| compound | space group | system | method | result |
|---|---|---|---|---|
| Sn₃GeS₄Se₄ | P-3m1 | - | r²SCAN+D3(BJ) | formation enthalpy -0.4 eV per atom |
| Al₂Pt | I4/mcm | on the lattice of Al2Cu | r²SCAN | average nearest-neighbour interatomic distance 2.512 Å; average of the 10 shortest interatomic distances from the Pt site 2.533 Å |